Simulation summary

A C atom (in CH3In; bonded to 3 H and In) of the adsorbed product of the step InMe2* → InMe* + Me* (earlier: InMe3 dissociates at its bond to Me) on clean Ge(100)-p(2×2) with buckled dimers (surface concentration Γ = 0.78 nm⁻²) was studied in r²SCAN+rVV10 (remark: the product may have lower forms), where its internuclear distance of the carbon-hydrogen bond equals 1.09 angstrom, its internuclear distance of the carbon-indium bond equals 2.17 angstrom and its height z (z = 0 at the top heavy atom of the adsorbate-free surface) equals 2.3 angstrom. Within ωB97M-V//r²SCAN+rVV10, the reaction Si-H* + InMe3 → Si-InMe2* + CH4 (ligand exchange on a hydrogen-ended surface) on (2×1)-reconstructed Si0.5Ge0.5(100) surface with each dimer atom capped by a single hydrogen atom (cell cross-section 1.22 nm² parallel to the surface) (remark: not checked against measurements; one random arrangement of the alloy) is found to have a reactant adsorption energy (negative if bound) of -0.58 eV, a reaction energy from separated reactants to separated products of -1.19 eV, a reaction energy from separated reactants to adsorbed products, before desorption of -1.37 eV and a ΔE_des of the gaseous product of 0.17 eV. the reaction ScI3* + SiCl3* → ScI2* + SiCl3I* on Sc/Si-terminated ScSi(010) (axes c < a < b) was studied in r²SCAN+rVV10//rev-vdW-DF2 (remark: the same calculation in rev-vdW-DF2 missed its lab check; close to its periodic image, so may depend on the cell's size; only an estimate, as no saddle converged; a reactant or product has no intact minimum; further bonds break past the saddle), where its energy barrier measured from the isolated adsorbed reactants equals 0.75 eV. Within r²SCAN+rVV10, the band of the Hf-O stretch of OH bonded to three Hf (one mode per cell) at the reacting site after the step O-H* + HfCl4 → O-HfCl3* + HCl on hydroxylated monoclinic HfO2(001) slab carrying 7.6 bridging OH groups per square nanometer (cell covering 1.1 square nanometres) (remark: not checked against measurements; the product may have lower forms; less sure, as it couples to atoms that were held) is found to have an absolute IR intensity A per cell (E-field perpendicular to the surface) of 5.9 km/mol. An O atom (bonded to 2 Ga and 1 Zn; 3.99 Å from the defect) at interstitial H (charge -1; as H on metal; nearest metals Ga at 1.5 Å, Zn at 2.1 Å, Ga at 2.7 Å, Zn at 2.9 Å and Ga at 3.1 Å) in amorphous Ga-Zn oxide (Ga:Zn = 1:1) was studied in LAK on r²SCAN geometries (remark: such values missed their lab check; a learned potential made the glass; usually not the lowest form at this charge), where its ¹⁷O NMR quadrupolar coupling parameter C_Q equals 5.26 MHz. Cobalt substituting for aluminum (CoAl) in w-AlN (net charge 0, S = 2 spin state, roughly Cs-symmetric) was studied in DD-PBE0 on HSE06 geometries, where its net spin magnetization summed over all Al sites equals 0.10 electrons, its net spin magnetization summed over all Co sites equals 3.02 electrons and its net spin magnetization summed over all N sites equals 0.87 electrons. An O atom (bonded to 2 In and 1 Ga; 3.31 Å from the defect) at an O vacancy (charge +2; the missing O was bonded to 2 In and 1 Ga; nearest metals In at 2.0 Å, Ga at 2.1 Å, In at 2.7 Å, Zn at 3.1 Å and Ga at 3.1 Å) in amorphous In-Ga-Zn oxide (In:Ga:Zn = 4:1:1) was studied in r2SCAN meta-GGA (remark: not checked against measurements; a learned potential made the glass; without the cell's charged background, about 0.2 eV higher per unit of positive charge; with the core hole its sign may differ), where its initial-state contribution to the O 1s binding energy shift from the average over O atoms in the defect-free film equals 0.28 eV and its change in the atom's initial-state O 1s binding energy on introducing the defect equals -0.17 eV. Within HSE06 on r²SCAN geometries, an O atom (bonded to 3 Ga; 2.21 Å from the defect) at interstitial H (charge -1; as a hydroxyl; nearest metals In at 2.7 Å, In at 2.9 Å, Ga at 3.1 Å, Ga at 3.2 Å and In at 3.2 Å) in amorphous oxide with a metal composition of In:Ga:Zn = 1:2:1 (remark: such values missed their lab check; a learned potential made the glass; metals trap two of the electrons, and in HSE06 such forms are almost never as stable as charge +1; includes a lasting rearrangement of the glass) is found to have a ¹⁷O NMR quadrupolar coupling parameter C_Q of 5.06 MHz.